First-principles data

Q: What does r2SCAN with a full core hole give for an O atom (of a hydroxyl; neighbours In at 2.20 Å (which has 6 O), Zn at 2.23 Å (4 O), In at 2.33 Å (6 O); H at 0.974 Å; 0.97 Å from the defect) at interstitial H (charge +1; as a hydroxyl; nearest metals In at 2.6 Å, Zn at 2.6 Å, In at 2.7 Å, In at 2.8 Å and Ga at 3.2 Å) in amorphous In-Ga-Zn oxide (In:Ga:Zn = 4:1:1) (1 eV broadening, energy scale calibrated to ZnO's measured peak) (remark: not checked against measurements; a learned potential made the glass)?
A: The oxygen K-edge photoabsorption cross section at peak 1 of 3 is 1.56 Mb, the cross section at the 2nd of 3 maxima in the O K-edge NEXAFS is 0.74 Mb and the photoabsorption cross-section σ at the 3rd of 3 O K-edge peaks is 0.42 Mb.

Q: What does LAK with a full core hole on r2SCAN geometries give for an O atom (neighbours Ga at 1.84 Å (which has 4 O), In at 2.08 Å (5 O), In at 2.13 Å (5 O)) in amorphous InGaZnO₄ with a low mass density of 4.75 g cm⁻³ (defect-free, melt-quenched sample 4, broadened by 1 eV, energy scale aligned to the experimental peak of ZnO) (remark: not checked against measurements; a learned potential made the glass)?
A: The oxygen K-edge photoabsorption cross section at peak 1 of 3 is 0.83 Mb, the cross section at the 2nd of 3 maxima in the O K-edge NEXAFS is 0.79 Mb and the photoabsorption cross-section σ at the 3rd of 3 O K-edge peaks is 0.40 Mb.

Task: estimate the r2SCAN with half a core hole result for an O atom (neighbours In at 2.13 Å (which has 5 O), In at 2.16 Å (5 O), In at 2.28 Å (6 O), In at 2.42 Å (5 O); 2.72 Å from the defect) at an O vacancy (charge 0; the missing O was bonded to 4 In; nearest metals In at 1.9 Å, In at 2.1 Å, In at 2.3 Å, In at 2.3 Å and In at 3.4 Å) in amorphous indium gallium zinc oxide with an atomic ratio of In:Ga:Zn = 10:1:1 (1 eV smearing, energy calibration from the experimental ZnO peak position) (remark: not checked against measurements; a learned potential made the glass).
Answer: oxygen K-edge photoabsorption cross section at peak 1 of 4 0.96 Mb, cross section at the 2nd of 4 maxima in the O K-edge NEXAFS 0.64 Mb, photoabsorption cross-section σ at the 3rd of 4 O K-edge peaks 0.99 Mb and photoabsorption cross-section σ at O K-edge peak 4 of 4 0.39 Mb

Q: What does LAK with a full core hole on r2SCAN geometries give for an O atom (neighbours Ga at 1.81 Å (which has 4 O), In at 2.08 Å (6 O), In at 2.17 Å (5 O)) in amorphous indium gallium zinc oxide with an atomic ratio of In:Ga:Zn = 3:1:1 (defect-free, melt-quenched sample 4, broadened by 1 eV, energy scale aligned to the experimental peak of ZnO) (remark: not checked against measurements; a learned potential made the glass)?
A: The oxygen K-edge photoabsorption cross section at peak 1 of 4 is 0.85 Mb, the cross section at the 2nd of 4 maxima in the O K-edge NEXAFS is 0.65 Mb, the photoabsorption cross-section σ at the 3rd of 4 O K-edge peaks is 0.79 Mb and the photoabsorption cross-section σ at O K-edge peak 4 of 4 is 0.57 Mb.

Task: estimate the r2SCAN with half a core hole result for an O atom (neighbours In at 2.08 Å (which has 5 O), In at 2.11 Å (6 O), In at 2.14 Å (5 O)) in amorphous indium gallium zinc oxide with an atomic ratio of In:Ga:Zn = 2:1:1 (defect-free, melt-quenched sample 1, broadened by 1 eV, energy scale aligned to the experimental peak of ZnO) (remark: not checked against measurements; a learned potential made the glass).
Answer: oxygen K-edge photoabsorption cross section at peak 1 of 2 1.22 Mb and cross section at the 2nd of 2 maxima in the O K-edge NEXAFS 0.66 Mb

Q: What does r2SCAN with a full core hole give for an O atom (neighbours Zn at 1.85 Å (which has 4 O), Ga at 1.85 Å (4 O), Ga at 1.88 Å (4 O)) in amorphous indium gallium zinc oxide with an atomic ratio of In:Ga:Zn = 1:3:2 (defect-free, melt-quenched sample 4, broadened by 1 eV, energy scale aligned to the experimental peak of ZnO) (remark: not checked against measurements; a learned potential made the glass)?
A: The oxygen K-edge photoabsorption cross section at peak 1 of 2 is 1.21 Mb and the cross section at the 2nd of 2 maxima in the O K-edge NEXAFS is 0.43 Mb.

Q: What does r2SCAN with a full core hole give for an O atom (neighbours Zn at 1.95 Å (which has 4 O), Zn at 2.00 Å (5 O), In at 2.08 Å (5 O), Zn at 2.39 Å (5 O)) in amorphous indium gallium zinc oxide with an atomic ratio of In:Ga:Zn = 3:1:2 (defect-free, melt-quenched sample 1, broadened by 1 eV, energy scale aligned to the experimental peak of ZnO) (remark: not checked against measurements; a learned potential made the glass)?
A: The oxygen K-edge photoabsorption cross section at peak 1 of 3 is 0.83 Mb, the cross section at the 2nd of 3 maxima in the O K-edge NEXAFS is 0.80 Mb and the photoabsorption cross-section σ at the 3rd of 3 O K-edge peaks is 0.60 Mb.

Task: estimate the r2SCAN with half a core hole result for an O atom (neighbours Ga at 1.85 Å (which has 4 O), Zn at 1.90 Å (4 O), Zn at 1.97 Å (4 O)) in amorphous In-Ga-Zn oxide (In:Ga:Zn = 1:1:4) (defect-free, quenched sample 2, 1 eV broadening, energy scale calibrated to ZnO's measured peak) (remark: not checked against measurements; a learned potential made the glass).
Answer: oxygen K-edge photoabsorption cross section at peak 1 of 2 1.45 Mb and cross section at the 2nd of 2 maxima in the O K-edge NEXAFS 0.59 Mb

Q: What does r2SCAN with a full core hole give for an O atom (neighbours Zn at 1.96 Å (which has 4 O), In at 2.08 Å (5 O), In at 2.09 Å (6 O); 3.01 Å from the defect) at an O vacancy (charge 0; the missing O was bonded to 1 In and 2 Ga; nearest metals Ga at 1.6 Å, Ga at 1.6 Å, In at 2.7 Å, Ga at 3.2 Å and Zn at 3.3 Å) in amorphous indium gallium zinc oxide with an atomic ratio of In:Ga:Zn = 2:1:2 (1 eV smearing, energy calibration from the experimental ZnO peak position) (remark: not checked against measurements; a learned potential made the glass)?
A: The oxygen K-edge photoabsorption cross section at peak 1 of 2 is 0.78 Mb and the cross section at the 2nd of 2 maxima in the O K-edge NEXAFS is 0.93 Mb.

Q: What does r2SCAN with half a core hole give for an O atom (neighbours Zn at 2.00 Å (which has 4 O), In at 2.17 Å (6 O), In at 2.17 Å (5 O), In at 2.20 Å (5 O); 2.75 Å from the defect) at an O vacancy (charge +2; the missing O was bonded to 3 In and 1 Zn; nearest metals In at 2.3 Å, In at 2.3 Å, Zn at 2.6 Å, In at 2.6 Å and In at 3.7 Å) in amorphous In-Ga-Zn oxide (In:Ga:Zn = 5:1:3) (1 eV broadening, energy scale calibrated to ZnO's measured peak) (remark: not checked against measurements; a learned potential made the glass)?
A: The oxygen K-edge photoabsorption cross section at peak 1 of 3 is 0.75 Mb, the cross section at the 2nd of 3 maxima in the O K-edge NEXAFS is 0.99 Mb and the photoabsorption cross-section σ at the 3rd of 3 O K-edge peaks is 0.75 Mb.

Task: estimate the r2SCAN with a full core hole result for an O atom (neighbours Ga at 1.88 Å (which has 4 O), In at 2.05 Å (5 O), In at 2.06 Å (5 O); 2.43 Å from the defect) at an O vacancy (charge 0; the missing O was bonded to 3 In and 1 Zn; nearest metals Zn at 1.8 Å, In at 2.1 Å, In at 2.6 Å, In at 2.7 Å and Ga at 3.1 Å) in amorphous indium gallium zinc oxide with an atomic ratio of In:Ga:Zn = 4:2:3 (1 eV smearing, energy calibration from the experimental ZnO peak position) (remark: not checked against measurements; a learned potential made the glass).
Answer: oxygen K-edge photoabsorption cross section at peak 1 of 5 0.70 Mb, cross section at the 2nd of 5 maxima in the O K-edge NEXAFS 0.88 Mb, photoabsorption cross-section σ at the 3rd of 5 O K-edge peaks 0.71 Mb, photoabsorption cross-section σ at O K-edge peak 4 of 5 0.69 Mb and photoabsorption cross-section σ at O K-edge peak 5 of 5 0.50 Mb

Q: What does r2SCAN with half a core hole give for an O atom (neighbours Ga at 1.87 Å (which has 4 O), Ga at 1.90 Å (4 O), Ga at 1.92 Å (4 O); 2.81 Å from the defect) at an O vacancy (charge 0; the missing O was bonded to 3 Ga; nearest metals Ga at 1.5 Å, Ga at 1.6 Å, Ga at 2.2 Å, Ga at 3.4 Å and Ga at 3.5 Å) in amorphous Ga2O3 (1 eV broadening, energy scale calibrated to ZnO's measured peak) (remark: not checked against measurements; a learned potential made the glass)?
A: The oxygen K-edge photoabsorption cross section at peak 1 of 3 is 1.36 Mb, the cross section at the 2nd of 3 maxima in the O K-edge NEXAFS is 1.24 Mb and the photoabsorption cross-section σ at the 3rd of 3 O K-edge peaks is 0.44 Mb.

Q: What does r2SCAN with half a core hole give for an O atom (neighbours In at 2.02 Å (which has 4 O), In at 2.04 Å (5 O), In at 2.27 Å (6 O)) in indium zinc oxide (amorphous, 1 In per 1 Zn) (defect-free, melt-quenched sample 2, broadened by 1 eV, energy scale aligned to the experimental peak of ZnO) (remark: not checked against measurements; a learned potential made the glass)?
A: The oxygen K-edge photoabsorption cross section at peak 1 of 4 is 0.95 Mb, the cross section at the 2nd of 4 maxima in the O K-edge NEXAFS is 0.73 Mb, the photoabsorption cross-section σ at the 3rd of 4 O K-edge peaks is 0.88 Mb and the photoabsorption cross-section σ at O K-edge peak 4 of 4 is 0.43 Mb.

Task: estimate the r2SCAN with half a core hole result for an O atom (neighbours Zn at 1.98 Å (which has 4 O), In at 2.07 Å (4 O), Zn at 2.09 Å (4 O), Zn at 2.13 Å (4 O); 2.54 Å from the defect) at an O vacancy (charge +2; the missing O was bonded to 2 In and 2 Zn; nearest metals In at 2.5 Å, Zn at 2.6 Å, Zn at 2.6 Å, Zn at 2.6 Å and In at 2.7 Å) in amorphous indium gallium zinc oxide with an atomic ratio of In:Ga:Zn = 5:1:6 (1 eV smearing, energy calibration from the experimental ZnO peak position) (remark: not checked against measurements; a learned potential made the glass).
Answer: oxygen K-edge photoabsorption cross section at peak 1 of 3 1.08 Mb, cross section at the 2nd of 3 maxima in the O K-edge NEXAFS 0.77 Mb and photoabsorption cross-section σ at the 3rd of 3 O K-edge peaks 0.63 Mb

Q: What does r2SCAN with a full core hole give for an O atom (neighbours Zn at 1.84 Å (which has 3 O), Zn at 1.92 Å (4 O), Zn at 2.01 Å (4 O), Zn at 2.12 Å (5 O); 2.83 Å from the defect) at an O vacancy (charge +2; the missing O was bonded to 2 In and 1 Zn; nearest metals In at 2.3 Å, Zn at 2.3 Å, In at 2.7 Å, Zn at 2.8 Å and Zn at 2.9 Å) in amorphous In-Zn oxide (In:Zn = 1:3) (1 eV broadening, energy scale calibrated to ZnO's measured peak) (remark: not checked against measurements; a learned potential made the glass)?
A: The oxygen K-edge photoabsorption cross section at peak 1 of 4 is 1.00 Mb, the cross section at the 2nd of 4 maxima in the O K-edge NEXAFS is 0.90 Mb, the photoabsorption cross-section σ at the 3rd of 4 O K-edge peaks is 0.79 Mb and the photoabsorption cross-section σ at O K-edge peak 4 of 4 is 0.52 Mb.